First-principles data

With transition-state theory on optB88-vdW//r2SCAN+rVV10, we obtain for MoF6 adsorbed on a full inhibitor layer of pyridine (bound by pyridine → C5H4N* + ½ H2; 4.7 per nm²), less one molecule per cell, on bare (110) face of tungsten (simulation cell cross-section 1.48 nm²) (remark: not checked against measurements; it binds more strongly between the inhibitors; the adsorbed precursor is ionized, so this holds only at about one per cell; with estimated vibrations) a Arrhenius activation energy of molecular desorption (400 °C) of 1.79 eV, a log10 of the rate constant of molecular desorption in s⁻¹ (250 °C) of -1.9, a log10 of the rate constant of molecular desorption in s⁻¹ (400 °C) of 2.0 and a log10 of the rate constant of molecular desorption in s⁻¹ (550 °C) of 4.4.
Calculations on (tert-butyl)phosphine adsorbed on a-SiO₂ with an OH site density of 4.1 sites/nm² (simulation cell cross-section 1.45 nm²) with transition-state theory on rev-vdW-DF2//r2SCAN+rVV10 (remark: not checked against measurements; one patch of a glass that a learned potential made; the slab has a lower form) yield a Arrhenius activation energy of molecular desorption (250 °C) of 0.69 eV, a log10 of the rate constant of molecular desorption in s⁻¹ (150 °C) of 8.5, a log10 of the rate constant of molecular desorption in s⁻¹ (250 °C) of 10.0, a log10 of the rate constant of molecular desorption in s⁻¹ (350 °C) of 11.1 and a log10 of the rate constant of molecular desorption in s⁻¹ (450 °C) of 11.8.
With transition-state theory on r2SCAN+rVV10, we obtain for bis(ethylcyclopentadienyl)ruthenium adsorbed on a full inhibitor layer of dichlorodimethylsilane (bound by SiMe2Cl2 + H* → SiC2H6Cl* + HCl; 2.6 per nm²) on amorphous Si3N4 with 4.3 NH2 and 4.3 NH per nm² (1.16 nm² cell) (remark: not checked against measurements; one patch of a glass that a learned potential made; the slab has a lower form; with estimated vibrations) a Arrhenius activation energy of molecular desorption (250 °C) of 0.70 eV, a log10 of the prefactor of molecular desorption in s⁻¹ (250 °C) of 18.2, a log10 of the rate constant of molecular desorption in s⁻¹ (150 °C) of 9.8, a log10 of the rate constant of molecular desorption in s⁻¹ (250 °C) of 11.5 and a log10 of the rate constant of molecular desorption in s⁻¹ (350 °C) of 12.5.
With transition-state theory on rev-vdW-DF2//r2SCAN+rVV10, we obtain for bis(dimethylamino)dimethylsilane adsorbed on a-Al₂O₃ with an OH site density of 7.2 sites/nm² (simulation cell cross-section 1.11 nm²) (remark: not checked against measurements; one patch of a glass that a learned potential made; the slab has a lower form) a Arrhenius activation energy of molecular desorption (250 °C) of 1.12 eV, a log10 of the rate constant of molecular desorption in s⁻¹ (150 °C) of 7.7, a log10 of the rate constant of molecular desorption in s⁻¹ (250 °C) of 10.3 and a log10 of the rate constant of molecular desorption in s⁻¹ (350 °C) of 12.0.
With transition-state theory on optB88-vdW//r2SCAN+rVV10, we obtain for butanoic acid adsorbed on bare (0001) face of ruthenium (simulation cell cross-section 1.01 nm²) (remark: not checked against measurements) a Arrhenius activation energy of molecular desorption (250 °C) of 1.05 eV, a log10 of the rate constant of molecular desorption in s⁻¹ (150 °C) of 4.7, a log10 of the rate constant of molecular desorption in s⁻¹ (250 °C) of 7.2, a log10 of the rate constant of molecular desorption in s⁻¹ (350 °C) of 8.8 and a log10 of the rate constant of molecular desorption in s⁻¹ (450 °C) of 9.9.
Calculations on butylphosphonic acid adsorbed on a-HfO₂ with an OH site density of 6.7 sites/nm² (simulation cell cross-section 1.19 nm²) with transition-state theory on ωB97M-V//r2SCAN+rVV10 (remark: not checked against measurements; one patch of a glass that a learned potential made) yield a Arrhenius activation energy of molecular desorption (250 °C) of 2.14 eV, a log10 of the rate constant of molecular desorption in s⁻¹ (150 °C) of -4.7, a log10 of the rate constant of molecular desorption in s⁻¹ (250 °C) of 0.2, a log10 of the rate constant of molecular desorption in s⁻¹ (350 °C) of 3.5 and a log10 of the rate constant of molecular desorption in s⁻¹ (450 °C) of 5.9.
With transition-state theory on rev-vdW-DF2//r2SCAN+rVV10, we obtain for MoCl5 adsorbed on a full inhibitor layer of 3-hexyne (bound by hexyne → C6H9* + ½ H2; 2.8 per nm²) on clean (100)-oriented TiN surface (simulation cell cross-section 1.78 nm²) (remark: not checked against measurements; with estimated vibrations) a Arrhenius activation energy of molecular desorption (400 °C) of 1.89 eV, a log10 of the rate constant of molecular desorption in s⁻¹ (250 °C) of 1.0, a log10 of the rate constant of molecular desorption in s⁻¹ (400 °C) of 5.1 and a log10 of the rate constant of molecular desorption in s⁻¹ (550 °C) of 7.7.